Calculated properties

We ran rev-vdW-DF2 on the atomic Si adsorbate on the Pt(111) slab (2.1 Si atoms/nm², most stable site) and found that its height of Si above the clean surface's top atoms is 1.75 Å, its distance from Si to the nearest Pt is 2.34 Å and its Bader charge of Si is 1.09 e.